Calculated properties

crystal	case	theory	remark	C_Q (e²qQ/h) of ¹¹⁵In [MHz]
amorphous InGaZnO₄	In atom (bonded to 6 O at 2.03 to 2.26 Å), melt-quench model no. 5, without defects	r2SCAN with semicore states	such values missed their lab check, which had only other elements; a learned potential made the glass	-227